Calculated properties

When SrPbSeS (P4/mmm) is calculated with r2SCAN+rVV10, the formation energy is -1.56 eV/atom.